We ran r2SCAN meta-GGA on gadolinium-155 Mössbauer spectra of GdIrSi$_{3}$ (I4mm) and found that its Gd Mössbauer isomer shift with respect to a source in SmPd$_{3}$ is 0.65 mm/s, its Gd Mössbauer quadrupole coupling constant e²qQ is 1.82 mm/s, its electric field gradient V$_{zz}$ at Gd is 4.14 ×10²¹ V/m² and its EFG asymmetry (Gd) is 0.00.

When gadolinium-155 Mössbauer spectra of Pu2C3-type gadolinium sesquicarbide is calculated with r2SCAN meta-GGA, the Gd Mössbauer isomer shift with respect to a source in SmPd$_{3}$ is 0.55 mm/s, the Gd Mössbauer quadrupole coupling constant e²qQ is -5.21 mm/s, the electric field gradient V$_{zz}$ at Gd is -11.8 ×10²¹ V/m² and the EFG asymmetry (Gd) is 0.00.

When the 155Gd Mössbauer spectrum of GdZnSbO (P4/nmm) is calculated with r2SCAN meta-GGA, the Gd Mössbauer isomer shift with respect to a source in SmPd$_{3}$ is 0.56 mm/s, the Gd Mössbauer quadrupole coupling constant e²qQ is 8.17 mm/s, the electric field gradient V$_{zz}$ at Gd is 18.6 ×10²¹ V/m² and the EFG asymmetry (Gd) is 0.00.

When the 155Gd Mössbauer spectrum of SrGdAuTe2Se (Cmcm) is calculated with r2SCAN+rVV10, the Gd Mössbauer isomer shift with respect to a source in SmPd$_{3}$ is 0.61 mm/s, the Gd Mössbauer quadrupole coupling constant e²qQ is -1.87 mm/s, the electric field gradient V$_{zz}$ at Gd is -4.25 ×10²¹ V/m² and the EFG asymmetry (Gd) is 0.46.

When gadolinium-155 Mössbauer spectra of Ra$_{2}$GdOsO$_{6}$ (Fm$\bar{3}$m) is calculated with r2SCAN meta-GGA, the Gd Mössbauer isomer shift with respect to a source in SmPd$_{3}$ is 0.51 mm/s, the Gd Mössbauer quadrupole coupling constant e²qQ is -0.07 mm/s, the electric field gradient V$_{zz}$ at Gd is -0.153 ×10²¹ V/m² and the EFG asymmetry (Gd) is 0.00.

We ran r2SCAN meta-GGA on gadolinium-155 Mössbauer spectra of Gd$_{2}$Cu(SO$_{4}$)$_{2}$(TeO$_{3}$)$_{2}$ (P$\bar{1}$) and found that its Gd Mössbauer isomer shift with respect to a source in SmPd$_{3}$ is 0.59 mm/s, its Gd Mössbauer quadrupole coupling constant e²qQ is 2.82 mm/s, its electric field gradient V$_{zz}$ at Gd is 6.41 ×10²¹ V/m² and its EFG asymmetry (Gd) is 0.82.

We ran r2SCAN meta-GGA on gadolinium-155 Mössbauer spectra of GdPtSn (P$\bar{6}$2m) and found that its Gd Mössbauer isomer shift with respect to a source in SmPd$_{3}$ is 0.41 mm/s, its Gd Mössbauer quadrupole coupling constant e²qQ is 2.80 mm/s, its electric field gradient V$_{zz}$ at Gd is 6.37 ×10²¹ V/m² and its EFG asymmetry (Gd) is 0.37.

When gadolinium-155 Mössbauer spectra of olivine-type NaGdGeO$_{4}$ is calculated with r2SCAN meta-GGA, the Gd Mössbauer isomer shift with respect to a source in SmPd$_{3}$ is 0.50 mm/s, the Gd Mössbauer quadrupole coupling constant e²qQ is 7.10 mm/s, the electric field gradient V$_{zz}$ at Gd is 16.1 ×10²¹ V/m² and the EFG asymmetry (Gd) is 0.41.

When the 155Gd Mössbauer spectrum of Ba2Gd(CO3)2F3 (Pbcn) is calculated with r2SCAN meta-GGA, the Gd Mössbauer isomer shift with respect to a source in SmPd$_{3}$ is 0.60 mm/s, the Gd Mössbauer quadrupole coupling constant e²qQ is 1.39 mm/s, the electric field gradient V$_{zz}$ at Gd is 3.15 ×10²¹ V/m² and the EFG asymmetry (Gd) is 0.54.

We ran r2SCAN meta-GGA on the 155Gd Mössbauer spectrum of Gd4PdGa12 (Im-3m) and found that its Gd Mössbauer isomer shift with respect to a source in SmPd$_{3}$ is 0.58 mm/s, its Gd Mössbauer quadrupole coupling constant e²qQ is 3.49 mm/s, its electric field gradient V$_{zz}$ at Gd is 7.92 ×10²¹ V/m² and its EFG asymmetry (Gd) is 0.00.

When the 155Gd Mössbauer spectrum of GdTc3O12 (R3c) is calculated with r2SCAN meta-GGA, the Gd Mössbauer isomer shift with respect to a source in SmPd$_{3}$ is 0.56 mm/s, the Gd Mössbauer quadrupole coupling constant e²qQ is 5.13 mm/s, the electric field gradient V$_{zz}$ at Gd is 11.7 ×10²¹ V/m² and the EFG asymmetry (Gd) is 0.00.

We ran r2SCAN meta-GGA on gadolinium-155 Mössbauer spectra of AuBe5-type GdCu$_{5}$ and found that its Gd Mössbauer isomer shift with respect to a source in SmPd$_{3}$ is 0.21 mm/s, its Gd Mössbauer quadrupole coupling constant e²qQ is -0.07 mm/s, its electric field gradient V$_{zz}$ at Gd is -0.16 ×10²¹ V/m² and its EFG asymmetry (Gd) is 0.00.

We ran r2SCAN meta-GGA on gadolinium-155 Mössbauer spectra of CeGdZn$_{2}$As$_{2}$O$_{2}$ (P4mm) and found that its Gd Mössbauer isomer shift with respect to a source in SmPd$_{3}$ is 0.55 mm/s, its Gd Mössbauer quadrupole coupling constant e²qQ is 7.71 mm/s, its electric field gradient V$_{zz}$ at Gd is 17.5 ×10²¹ V/m² and its EFG asymmetry (Gd) is 0.06.

We ran r2SCAN+rVV10 on gadolinium-155 Mössbauer spectra of RbGdMnTe$_{3}$ (Cmcm) and found that its Gd Mössbauer isomer shift with respect to a source in SmPd$_{3}$ is 0.54 mm/s, its Gd Mössbauer quadrupole coupling constant e²qQ is 2.41 mm/s, its electric field gradient V$_{zz}$ at Gd is 5.49 ×10²¹ V/m² and its EFG asymmetry (Gd) is 0.06.

We ran r2SCAN meta-GGA on gadolinium-155 Mössbauer spectra of GdCoGe (Pnma) and found that its Gd Mössbauer isomer shift with respect to a source in SmPd$_{3}$ is 0.38 mm/s, its Gd Mössbauer quadrupole coupling constant e²qQ is -3.66 mm/s, its electric field gradient V$_{zz}$ at Gd is -8.32 ×10²¹ V/m² and its EFG asymmetry (Gd) is 0.80.

When gadolinium-155 Mössbauer spectra of C15 Laves phase GdRu$_{2}$ is calculated with r2SCAN meta-GGA, the Gd Mössbauer isomer shift with respect to a source in SmPd$_{3}$ is 0.19 mm/s and the Gd Mössbauer quadrupole coupling constant e²qQ is 0.00 mm/s.

We ran r2SCAN+rVV10 on gadolinium-155 Mössbauer spectra of GdTe$_{2}$ (gadolinium ditelluride) (P4/nmm) and found that its Gd Mössbauer isomer shift with respect to a source in SmPd$_{3}$ is 0.67 mm/s, its Gd Mössbauer quadrupole coupling constant e²qQ is -2.13 mm/s, its electric field gradient V$_{zz}$ at Gd is -4.84 ×10²¹ V/m² and its EFG asymmetry (Gd) is 0.01.

We ran r2SCAN+rVV10 on gadolinium-155 Mössbauer spectra of KGdSe$_{4}$ (P4/nbm) and found that its Gd Mössbauer isomer shift with respect to a source in SmPd$_{3}$ is 0.58 mm/s, its Gd Mössbauer quadrupole coupling constant e²qQ is 1.25 mm/s, its electric field gradient V$_{zz}$ at Gd is 2.85 ×10²¹ V/m² and its EFG asymmetry (Gd) is 0.00.

When gadolinium-155 Mössbauer spectra of CaBe2Ge2-type GdIr$_{2}$Si$_{2}$ is calculated with r2SCAN meta-GGA, the Gd Mössbauer isomer shift with respect to a source in SmPd$_{3}$ is 0.54 mm/s, the Gd Mössbauer quadrupole coupling constant e²qQ is 3.33 mm/s, the electric field gradient V$_{zz}$ at Gd is 7.57 ×10²¹ V/m² and the EFG asymmetry (Gd) is 0.00.

When gadolinium-155 Mössbauer spectra of GdAsTe (Pnma) is calculated with r2SCAN+rVV10, the Gd Mössbauer isomer shift with respect to a source in SmPd$_{3}$ is 0.60 mm/s, the Gd Mössbauer quadrupole coupling constant e²qQ is -0.55 mm/s, the electric field gradient V$_{zz}$ at Gd is -1.26 ×10²¹ V/m² and the EFG asymmetry (Gd) is 0.31.

When the 155Gd Mössbauer spectrum of LiSrGdS3 (C2/m) is calculated with r2SCAN meta-GGA, the Gd Mössbauer isomer shift with respect to a source in SmPd$_{3}$ is 0.50 mm/s, the Gd Mössbauer quadrupole coupling constant e²qQ is -0.89 mm/s, the electric field gradient V$_{zz}$ at Gd is -2.02 ×10²¹ V/m² and the EFG asymmetry (Gd) is 0.54.

When gadolinium-155 Mössbauer spectra of NaGdOSe (I$\bar{4}$m2) is calculated with r2SCAN meta-GGA, the Gd Mössbauer isomer shift with respect to a source in SmPd$_{3}$ is 0.49 mm/s, the Gd Mössbauer quadrupole coupling constant e²qQ is -7.16 mm/s, the electric field gradient V$_{zz}$ at Gd is -16.3 ×10²¹ V/m² and the EFG asymmetry (Gd) is 0.31.

When gadolinium-155 Mössbauer spectra of K$_{3}$GdP$_{2}$ (Ibam) is calculated with r2SCAN+rVV10, the Gd Mössbauer isomer shift with respect to a source in SmPd$_{3}$ is 0.30 mm/s, the Gd Mössbauer quadrupole coupling constant e²qQ is -5.97 mm/s, the electric field gradient V$_{zz}$ at Gd is -13.6 ×10²¹ V/m² and the EFG asymmetry (Gd) is 0.15.

When gadolinium-155 Mössbauer spectra of GdNi$_{2}$O$_{4}$ (C2/c) is calculated with r2SCAN meta-GGA, the Gd Mössbauer isomer shift with respect to a source in SmPd$_{3}$ is 0.53 mm/s, the Gd Mössbauer quadrupole coupling constant e²qQ is -5.88 mm/s, the electric field gradient V$_{zz}$ at Gd is -13.4 ×10²¹ V/m² and the EFG asymmetry (Gd) is 0.49.